Computed values

NbNi6Si (P-6m2, hexagonal), in the unit cell of NbNi6Ga by r2SCAN+rVV10 => density of states within about 0.2 eV of the Fermi level 0.407 states/eV per atom
HfVW2 (Cmmm, orthorhombic) by PBEsol => density of states within about 0.2 eV of the Fermi level 0.985 states/eV per atom, mean Fermi velocity 4.131 10⁵ m/s, shear modulus (Hill average) 74.76 GPa, Young's modulus (Hill average) 201.5 GPa, Drude plasma energy (mean over directions) 6.381 eV, resistivity times mean free path, ρλ (mean over directions) 6.885 10⁻¹⁶ Ω m²
Au (Fm-3m), -1.5% uniaxial strain along [001] by PBEsol => density of states within about 0.2 eV of the Fermi level 0.284 states/eV per atom, mean Fermi velocity 13.38 10⁵ m/s, Drude plasma energy (mean over directions) 8.919 eV, Drude plasma energy (in the basal plane) 8.934 eV, Drude plasma energy (along c) 8.890 eV, resistivity times mean free path, ρλ (mean over directions) 8.375 10⁻¹⁶ Ω m² [expt.: unstrained Au (Fm-3m): plasma energy = 8.6 eV (Drude model), plasma energy = 9 eV (Drude, interband term separate), plasma energy = 9 eV (approximate, Drude plasma energy)]
Ba3La (P-6m2), on the lattice of Ba3Sr by HISS => density of states within about 0.2 eV of the Fermi level 1.908 states/eV per atom
white tin (tin) by LDA => density of states within about 0.2 eV of the Fermi level 0.441 states/eV per atom, mean Fermi velocity 13.20 10⁵ m/s
ScPdAg (I4mm, tetragonal) by r2SCAN => density of states within about 0.2 eV of the Fermi level 0.564 states/eV per atom, mean Fermi velocity 4.495 10⁵ m/s, Drude plasma energy (mean over directions) 4.595 eV, Drude plasma energy (in the basal plane) 4.469 eV, Drude plasma energy (along c) 4.837 eV, resistivity times mean free path, ρλ (mean over directions) 12.14 10⁻¹⁶ Ω m²
In4NAs3 (Amm2, orthorhombic) by HSE03 => density of states within about 0.2 eV of the Fermi level 0.101 states/eV per atom
TiVWN3 (P-6) by AM05 => density of states within about 0.2 eV of the Fermi level 0.090 states/eV per atom